Calculated properties

With PBE0, we obtain for cubic LiTiPtIn (F-43m) a computed minimum direct energy gap of 2.584 eV.